First-principles data

## N-terminated rock-salt TaN(111) / bcc W(110) junction, written bottom/top, 5:6 surface unit cells matched, mismatch strain up to 1%, each crystal twisted by 19° from the previous one (close-packed rows)
r2SCAN + Landauer transport results
remark: this method missed its lab check on sharp joins of pure metals; an idealized interface
specific resistance: 2.14 fΩ m²
mean electron reflection probability (incident from the lower TaN): 80.4 %
mean electron reflection probability (incident from the upper W): 60.4 %
Landauer conductance per area: 0.3296 ×10¹⁵ S/m²

## α-Ge, zirconium substitutional (ZrGe), 1×10²⁰ cm⁻³ neutral defects, Zr displaced from the lattice site after relaxation
HSE06 (partly with r2SCAN force constants) + T-matrix and Boltzmann transport results
remark: the same calculation in r2SCAN missed its lab check; from a small supercell, whose images affect the defect strongly
lattice thermal conductivity at 300 K (free paths limited by boundaries to 20 nm): 5.92 W/(m K)
lattice thermal conductivity at 300 K (free paths limited by boundaries to 100 nm): 10.2 W/(m K)
lattice thermal conductivity at 300 K (free paths limited by boundaries to 1000 nm): 16.0 W/(m K)

## interstitial N₂ molecule in InGaZnO₄ (amorphous, low density, 5.53 g/cm³), site next to a void, relaxing at q = 0 to an N₂ molecule with no N–metal bonds, Fermi level at the CBM, referenced to gas-phase N₂
r2SCAN results
remark: a learned potential made the glass; not checked against measurements; without dispersion; one site in one model
formation energy (charge 0): 0.92 eV

## amorphous Ga₂O₃ (a-Ga₂O₃), Ga atom (neighbours O at 1.84, 1.87, 1.90, 2.00 and 2.10 Å; nearest metal Ga at 2.91 Å; 1.99 Å from the defect) at an O vacancy (charge +1; the missing O was bonded to 3 Ga; nearest metals Ga at 1.7 Å, Ga at 2.0 Å, Ga at 2.3 Å, Ga at 3.1 Å and Ga at 3.2 Å)
LAK on r2SCAN geometries results
remark: a learned potential made the glass; this form is never the stable one in HSE06
net s spin on the atom (in its PAW sphere): 0.003 electrons
net p spin on the atom (in its PAW sphere): 0.006 electrons
net d spin on the atom (in its PAW sphere): 0.008 electrons

## atomic Cl adsorbed on amorphous SiO2 with 4.1 OH per nm², coverage 0.69 per nm²
ωB97M-V//r2SCAN+rVV10 results
remark: the same calculation in r2SCAN+rVV10 missed its lab check; one small patch, and a learned potential made the glass; the surface is metastable, as it has a lower form
adsorption energy (negative if bound): -0.21 eV
adsorption energy (against half a free Cl2 molecule): 1.04 eV

## a-HfO₂ (6.7 OH/nm²), reaction MoO2Cl2 → MoO2Cl* + Cl* at a full inhibitor layer of (dimethylamino)trimethylsilane (bound by SiMe3(NMe2) + H* → SiC3H9* + C2H7N; 2.5 per nm²), simulation cell cross-section 1.19 nm²
optB88-vdW//r2SCAN+rVV10 results
remark: not checked against measurements; in the adsorbed product the ligand only bridges to the surface; one patch of a glass that a learned potential made
reaction energy (from the separated reactants to the adsorbed products): -0.41 eV

## 4H-SiC [P6₃mc], carbon vacancy (VC), 4H polytype, charge 0, on the C site with 4 Si at 1.89 Å, atom: Si with 3 C at 1.87 to 2.01 Å, 1.8 Å from the defect
r2SCAN results
remark: the vacancy's electrons may be shared out unevenly
Bader charge of Si (ground state): 1.95 e
change in the Bader charge of Si (from the perfect crystal): -0.78 e

## Ta₂C [P3̄m1], hydrogen hopping between interstitial positions, over-barrier hopping only, fastest axis, (001) in-plane, in H₂ at 1 bar, treated as a dilute solid solution with no compound precipitating
r2SCAN+rVV10 + harmonic transition-state theory on rescaled r2SCAN geometries and vibrations results
remark: not checked against measurements; beyond the dilute limit, so only a formal value
log10 of the permeability in atoms/(m s) (100 °C): 15.2

## N2 adsorbed on W(110)
RPBE//rev-vdW-DF2 results
remark: the same calculation in rev-vdW-DF2 missed its lab check on binding energies
harmonic free energy of adsorption at 10 Pa (200 °C): 0.26 eV
harmonic free energy of adsorption at 10 Pa (300 °C): 0.50 eV
harmonic free energy of adsorption at 10 Pa (400 °C): 0.74 eV

## missing O atom with H added, near the boundary of amorphous HfO₂ on amorphous InGa₃Zn₂O₈, within non-crystalline HfO₂, 5.8 Å from interface no. 1
r2SCAN results
remark: one site in one model; a lower structure may be missing; the passivant doesn't stay bonded at the defect; not checked against measurements
passivation reaction energy (negative if exothermic) exchanging atoms with H2 molecules (Fermi level at mid-gap of amorphous InGa3Zn2O8): -1.66 eV

## La–Ce co-doped polar o-phase ZrO₂ (Pca2_1) with La on 6.25% and Ce on 3.12% of cation sites, compensated by vacancies on 1.56% of O sites, mechanically free, single SQS configuration Zr₂₉La₂CeO₆₃, uniform polarization flip, spacer layers turn polar and polar layers turn into spacers
PBEsol results
remark: the same calculation in r2SCAN+rVV10 missed its lab check; real films switch at far lower fields
intrinsic coercive field from the path's steepest slope (forward): 6.4 MV/cm
intrinsic coercive field from the path's steepest slope (backward): 4.8 MV/cm

## reaction CH3NH* → CH2NH* + H* on Si-terminated ZrSi2(021) (axes c < a < b)
r2SCAN+rVV10//rev-vdW-DF2 results
remark: the same calculation in rev-vdW-DF2 missed its lab check
activation barrier from the adsorbed reactant: 1.50 eV

## gas-phase reaction Ir(EtCp)(CO)2 → Ir(EtCp)(CO) + CO
a collision-limit estimate on PBE0-D3(BJ) results
remark: not checked against measurements; a ground state's spin is unsure
log10 of an upper bound on the high-pressure rate constant in s⁻¹ (200 °C): -14.1
log10 of an upper bound on the high-pressure rate constant in s⁻¹ (300 °C): -8.3
log10 of an upper bound on the high-pressure rate constant in s⁻¹ (400 °C): -4.3

## clean Ru(0001), TaCl5 adsorbed on a full inhibitor layer of aniline (bound by aniline → C6H6N* + ½ H2; 1.9 per nm²), 10 Pa gas pressure, 1.57 nm² cell
transition-state theory on optB88-vdW//r2SCAN+rVV10 results
remark: not checked against measurements; the inhibitors move aside, over an unknown barrier; with estimated vibrations
log10 of the equilibrium fractional coverage by the intact molecule, ignoring reactions (400 °C): 0.0

## dissociation of adsorbed AlClF into adsorbed AlF and Cl on the Al/Ir-terminated IrAl(110) surface
rev-vdW-DF2 results
remark: this method missed its lab check
activation barrier from the adsorbed reactant: 0.41 eV

## reaction intermediate for Sc–O bond cleavage by F⁻ in Sc(OH)F(H₂O)-OSc(OH)₂(H₂O) (Sc₂O₃ cluster model) in aqueous solution, 3 further explicit waters, etchant at 1 mol/L, a path on which the metal first binds the new group; at this point: with the bond whole and a new group other than water on the metal
B3LYP-D4/C-PCM results
Sc-O distance (bond to the leaving group): 2.151 Å

## (101̄4) surface of MgCl₂, reaction Mg* + 2 Cl* + 2 pyridine(g) → Mg vacancy + MgCl2(py)2(g) (py = pyridine) at a top Mg atom (originally bonded to 5 Cl), 1.56 nm^2 surface supercell
RPBE//r2SCAN+rVV10 results
remark: not checked against measurements
overall reaction energy per atom removed: 0.05 eV

## substitutional Al on an Ga site with added H near the amorphous SiO₂/amorphous InGaZnO₄ interface, within non-crystalline InGaZnO₄, 6.4 Å from interface no. 1
HSE06 results
remark: one site in one model; not checked against measurements
binding energy (positive if bound) relative to interstitial H 6.0 Å into the amorphous InGaZnO4 (Fermi level at the VBM of amorphous InGaZnO4): 0.02 eV
binding energy (positive if bound) relative to interstitial H 6.0 Å into the amorphous InGaZnO4 (Fermi level at mid-gap of amorphous InGaZnO4): 0.02 eV
binding energy (positive if bound) relative to interstitial H 6.0 Å into the amorphous InGaZnO4 (Fermi level at the CBM of amorphous InGaZnO4): 0.02 eV

## a-InGaZnO (In:Ga:Zn = 3:1:2), Zn atom (bonded to 4 O; 3.92 Å from the defect) at interstitial H (charge -1; as a hydroxyl; nearest metals In at 2.3 Å, In at 2.4 Å, In at 2.4 Å, In at 2.8 Å and In at 2.9 Å)
r2SCAN results
remark: not checked against measurements; a learned potential made the glass; it may ionize in a larger cell; metals trap two of the electrons, and in HSE06 such forms are almost never as stable as charge +1; without the cell's charged background, about 0.2 eV higher per unit of positive charge; with the core hole its sign may differ
initial-state Zn 1s binding-energy shift (relative to its element's mean in the defect-free film): -0.17 eV
initial-state Zn 1s binding-energy shift (relative to the same atom without the defect): -0.01 eV

## C2H4 adsorbed on Ni-terminated δ-Ni2Si(100) (axes b < a < c)
optB88-vdW//rev-vdW-DF2 results
remark: the same calculation in rev-vdW-DF2 missed its lab check on binding energies
harmonic free energy of adsorption at 10 Pa (200 °C): -0.14 eV
harmonic free energy of adsorption at 10 Pa (300 °C): 0.09 eV
harmonic free energy of adsorption at 10 Pa (400 °C): 0.32 eV

## isolated system of one neutral calcium atom and one neutral bromine atom, best candidate found for the electronic ground state
scalar-relativistic r2SCAN results
energy of the next electron configuration found above the lowest (1.2 Å apart): 0.12 eV
energy of the next electron configuration found above the lowest (1.3 Å apart): 0.20 eV

## amorphous In-Ga oxide (In:Ga = 1:2), Ga atom (bonded to 4 O; 2.71 Å from the defect) at interstitial H (charge +1; as a hydroxyl; nearest metals Ga at 2.4 Å, Ga at 2.4 Å, Ga at 2.7 Å, Ga at 2.8 Å and Ga at 3.0 Å)
r2SCAN results
remark: such values missed their lab check; a learned potential made the glass; includes a lasting rearrangement of the glass
quadrupole coupling C_Q of ⁷¹Ga: -12.2 MHz
field-gradient asymmetry η: 0.79

## Si3Ge (P-4m2) with P on 0.694% of the Si sites (2.5×10²⁰ cm⁻³), ordered alloy, periodic array of neutral dopants, site beside 4 Si, at the undoped r2SCAN lattice, site symmetry -42m, no spin-orbit coupling
r2SCAN results
remark: the same calculation in HSE06 missed its lab check; another form is close in energy, and other methods may prefer it
optical effective mass along c (undoped host with as many electrons in rigid bands): 0.328 m_e
optical effective mass perpendicular to c (undoped host with as many electrons in rigid bands): 0.521 m_e

## Cr(CO)₆ on a suspended single layer of MoS₂, associative (non-dissociative) adsorption at 0.72 nm⁻²
ωB97M-V//r2SCAN+rVV10 results
remark: not checked against measurements
adsorption energy (negative if bound): -0.42 eV